First-principles data

Crystal, Symmetry, Functional, Result
Ta5NbRh2, No. 115, DFT-r2SCAN, plasma frequency 3.76 eV; rms Fermi velocity 4.82 ×10⁵ m/s; resistivity times mean free path 17.4 ×10⁻¹⁶ Ω m²; lowest plasma frequency 3.70 eV; highest plasma frequency 3.79 eV; resistivity times mean free path along best axis 16.9 ×10⁻¹⁶ Ω m²
CaYNi, No. 63, DFT-r2SCAN, plasma frequency 3.21 eV; rms Fermi velocity 3.87 ×10⁵ m/s; resistivity times mean free path 19.6 ×10⁻¹⁶ Ω m²; lowest plasma frequency 2.64 eV; highest plasma frequency 3.67 eV; resistivity times mean free path along best axis 16.6 ×10⁻¹⁶ Ω m²
Sr8PN2, No. 12, r²SCAN+rVV10, plasma frequency 1.22 eV; rms Fermi velocity 3.38 ×10⁵ m/s; resistivity times mean free path 116 ×10⁻¹⁶ Ω m²; lowest plasma frequency 0.85 eV; highest plasma frequency 1.65 eV; resistivity times mean free path along best axis 68.2 ×10⁻¹⁶ Ω m²
CuNiSe2, No. 7, DFT-r2SCAN, plasma frequency 3.24 eV; rms Fermi velocity 3.73 ×10⁵ m/s; resistivity times mean free path 19.1 ×10⁻¹⁶ Ω m²; lowest plasma frequency 2.67 eV; highest plasma frequency 3.95 eV; resistivity times mean free path along best axis 13.8 ×10⁻¹⁶ Ω m²
TiPdCu2, No. 59, DFT-r2SCAN, plasma frequency 3.71 eV; rms Fermi velocity 3.45 ×10⁵ m/s; resistivity times mean free path 13.9 ×10⁻¹⁶ Ω m²; lowest plasma frequency 2.98 eV; highest plasma frequency 4.78 eV; resistivity times mean free path along best axis 8.90 ×10⁻¹⁶ Ω m²
Zr5Sb3As, No. 193, DFT-r2SCAN, plasma frequency 3.17 eV; rms Fermi velocity 3.48 ×10⁵ m/s; resistivity times mean free path 18.6 ×10⁻¹⁶ Ω m²; lowest plasma frequency 2.85 eV; highest plasma frequency 3.71 eV; resistivity times mean free path along best axis 13.8 ×10⁻¹⁶ Ω m²
Sr2PdAg3Ga4, No. 115, DFT-r2SCAN, plasma frequency 5.34 eV; rms Fermi velocity 6.99 ×10⁵ m/s; resistivity times mean free path 12.9 ×10⁻¹⁶ Ω m²; lowest plasma frequency 3.63 eV; highest plasma frequency 6.02 eV; resistivity times mean free path along best axis 10.1 ×10⁻¹⁶ Ω m²
Sc4PdGa12, Im-3m, DFT-r2SCAN, plasma frequency 3.36 eV; rms Fermi velocity 5.74 ×10⁵ m/s; resistivity times mean free path 27.2 ×10⁻¹⁶ Ω m²
Ti4CoSn, No. 124, DFT-r2SCAN, plasma frequency 2.08 eV; rms Fermi velocity 1.70 ×10⁵ m/s; resistivity times mean free path 20.9 ×10⁻¹⁶ Ω m²; lowest plasma frequency 1.90 eV; highest plasma frequency 2.40 eV; resistivity times mean free path along best axis 17.6 ×10⁻¹⁶ Ω m²
LaIrIn, No. 62, DFT-r2SCAN, plasma frequency 3.41 eV; rms Fermi velocity 4.14 ×10⁵ m/s; resistivity times mean free path 18.5 ×10⁻¹⁶ Ω m²; lowest plasma frequency 2.17 eV; highest plasma frequency 4.27 eV; resistivity times mean free path along best axis 12.1 ×10⁻¹⁶ Ω m²
La3Rh2Pd2Ge4, Immm, DFT-r2SCAN, plasma frequency 2.76 eV; rms Fermi velocity 3.18 ×10⁵ m/s; resistivity times mean free path 22.8 ×10⁻¹⁶ Ω m²; lowest plasma frequency 2.38 eV; highest plasma frequency 3.34 eV; resistivity times mean free path along best axis 14.7 ×10⁻¹⁶ Ω m²
Mg14CuSn, No. 187, DFT-r2SCAN, plasma frequency 5.18 eV; rms Fermi velocity 7.58 ×10⁵ m/s; resistivity times mean free path 14.7 ×10⁻¹⁶ Ω m²; lowest plasma frequency 5.04 eV; highest plasma frequency 5.44 eV; resistivity times mean free path along best axis 13.7 ×10⁻¹⁶ Ω m²
Y10In3Te3, P-62m, DFT-r2SCAN, plasma frequency 1.51 eV; rms Fermi velocity 2.35 ×10⁵ m/s; resistivity times mean free path 57.4 ×10⁻¹⁶ Ω m²; lowest plasma frequency 1.30 eV; highest plasma frequency 1.86 eV; resistivity times mean free path along best axis 41.6 ×10⁻¹⁶ Ω m²
Y2ZnGa2, No. 12, DFT-r2SCAN, plasma frequency 2.79 eV; rms Fermi velocity 4.06 ×10⁵ m/s; resistivity times mean free path 27.5 ×10⁻¹⁶ Ω m²; lowest plasma frequency 2.55 eV; highest plasma frequency 3.03 eV; resistivity times mean free path along best axis 22.8 ×10⁻¹⁶ Ω m²
Pt4GaSn, No. 123, DFT-r2SCAN, plasma frequency 7.51 eV; rms Fermi velocity 10.8 ×10⁵ m/s; resistivity times mean free path 9.74 ×10⁻¹⁶ Ω m²; lowest plasma frequency 7.42 eV; highest plasma frequency 7.69 eV; resistivity times mean free path along best axis 9.52 ×10⁻¹⁶ Ω m²
Ca2Rh3Sb, No. 166, DFT-r2SCAN, plasma frequency 3.48 eV; rms Fermi velocity 4.12 ×10⁵ m/s; resistivity times mean free path 18.3 ×10⁻¹⁶ Ω m²; lowest plasma frequency 3.21 eV; highest plasma frequency 3.96 eV; resistivity times mean free path along best axis 16.1 ×10⁻¹⁶ Ω m²
Mg3Cu4Al2, No. 12, DFT-r2SCAN, plasma frequency 5.98 eV; rms Fermi velocity 9.26 ×10⁵ m/s; resistivity times mean free path 13.5 ×10⁻¹⁶ Ω m²; lowest plasma frequency 4.82 eV; highest plasma frequency 6.91 eV; resistivity times mean free path along best axis 10.8 ×10⁻¹⁶ Ω m²
CaPdSb2, No. 63, r²SCAN+rVV10, plasma frequency 4.72 eV; rms Fermi velocity 7.75 ×10⁵ m/s; resistivity times mean free path 18.2 ×10⁻¹⁶ Ω m²; lowest plasma frequency 2.59 eV; highest plasma frequency 6.40 eV; resistivity times mean free path along best axis 11.0 ×10⁻¹⁶ Ω m²
La2Pd5Zn2, No. 123, DFT-r2SCAN, plasma frequency 4.34 eV; rms Fermi velocity 5.56 ×10⁵ m/s; resistivity times mean free path 15.9 ×10⁻¹⁶ Ω m²; lowest plasma frequency 4.33 eV; highest plasma frequency 4.35 eV; resistivity times mean free path along best axis 15.5 ×10⁻¹⁶ Ω m²
Sc8Ni2Rh, No. 12, DFT-r2SCAN, plasma frequency 1.80 eV; rms Fermi velocity 1.72 ×10⁵ m/s; resistivity times mean free path 28.3 ×10⁻¹⁶ Ω m²; lowest plasma frequency 1.36 eV; highest plasma frequency 2.25 eV; resistivity times mean free path along best axis 18.5 ×10⁻¹⁶ Ω m²
La3Ni2PtZn3, P-62m, DFT-r2SCAN, plasma frequency 3.62 eV; rms Fermi velocity 3.74 ×10⁵ m/s; resistivity times mean free path 15.2 ×10⁻¹⁶ Ω m²; lowest plasma frequency 3.26 eV; highest plasma frequency 4.26 eV; resistivity times mean free path along best axis 10.5 ×10⁻¹⁶ Ω m²
Ba3Fe2TiO9, No. 164, r²SCAN+U, plasma frequency 1.41 eV; rms Fermi velocity 2.27 ×10⁵ m/s; resistivity times mean free path 70.1 ×10⁻¹⁶ Ω m²; lowest plasma frequency 1.29 eV; highest plasma frequency 1.46 eV; resistivity times mean free path along best axis 66.6 ×10⁻¹⁶ Ω m²
CaLa2Zn4Si4, No. 71, DFT-r2SCAN, plasma frequency 2.50 eV; rms Fermi velocity 3.41 ×10⁵ m/s; resistivity times mean free path 29.8 ×10⁻¹⁶ Ω m²; lowest plasma frequency 1.75 eV; highest plasma frequency 2.89 eV; resistivity times mean free path along best axis 22.3 ×10⁻¹⁶ Ω m²
Ba2AgAu4Sn3, No. 115, DFT-r2SCAN, plasma frequency 4.11 eV; rms Fermi velocity 6.40 ×10⁵ m/s; resistivity times mean free path 20.1 ×10⁻¹⁶ Ω m²; lowest plasma frequency 2.92 eV; highest plasma frequency 4.59 eV; resistivity times mean free path along best axis 15.9 ×10⁻¹⁶ Ω m²
Pt3Cu, No. 166, DFT-r2SCAN, plasma frequency 7.28 eV; rms Fermi velocity 5.22 ×10⁵ m/s; resistivity times mean free path 5.72 ×10⁻¹⁶ Ω m²; lowest plasma frequency 4.99 eV; highest plasma frequency 8.19 eV; resistivity times mean free path along best axis 4.55 ×10⁻¹⁶ Ω m²
Y2RuAg, Fm-3m, DFT-r2SCAN, plasma frequency 5.06 eV; rms Fermi velocity 6.24 ×10⁵ m/s; resistivity times mean free path 12.2 ×10⁻¹⁶ Ω m²
Cs3PdPb4, No. 59, DFT-r2SCAN, plasma frequency 2.02 eV; rms Fermi velocity 4.74 ×10⁵ m/s; resistivity times mean free path 65.4 ×10⁻¹⁶ Ω m²; lowest plasma frequency 0.16 eV; highest plasma frequency 3.44 eV; resistivity times mean free path along best axis 23.3 ×10⁻¹⁶ Ω m²
ScCoSi3, Cmmm, DFT-r2SCAN, plasma frequency 3.79 eV; rms Fermi velocity 4.42 ×10⁵ m/s; resistivity times mean free path 16.4 ×10⁻¹⁶ Ω m²; lowest plasma frequency 2.26 eV; highest plasma frequency 4.49 eV; resistivity times mean free path along best axis 12.2 ×10⁻¹⁶ Ω m²
HfTaNb14, No. 65, DFT-r2SCAN, plasma frequency 6.43 eV; rms Fermi velocity 4.57 ×10⁵ m/s; resistivity times mean free path 5.98 ×10⁻¹⁶ Ω m²; lowest plasma frequency 5.74 eV; highest plasma frequency 7.35 eV; resistivity times mean free path along best axis 4.53 ×10⁻¹⁶ Ω m²
EuIn2As2, P63/mmc, r²SCAN+rVV10, plasma frequency 0.47 eV; rms Fermi velocity 3.94 ×10⁵ m/s; resistivity times mean free path 950 ×10⁻¹⁶ Ω m²; lowest plasma frequency 0.43 eV; highest plasma frequency 0.55 eV; resistivity times mean free path along best axis 704 ×10⁻¹⁶ Ω m²
Ca2PtP, No. 38, DFT-r2SCAN, plasma frequency 2.77 eV; rms Fermi velocity 3.40 ×10⁵ m/s; resistivity times mean free path 24.2 ×10⁻¹⁶ Ω m²; lowest plasma frequency 2.25 eV; highest plasma frequency 3.34 eV; resistivity times mean free path along best axis 20.7 ×10⁻¹⁶ Ω m²
La2Ga6Sn, No. 164, DFT-r2SCAN, plasma frequency 4.62 eV; rms Fermi velocity 7.08 ×10⁵ m/s; resistivity times mean free path 17.6 ×10⁻¹⁶ Ω m²; lowest plasma frequency 4.26 eV; highest plasma frequency 4.78 eV; resistivity times mean free path along best axis 16.8 ×10⁻¹⁶ Ω m²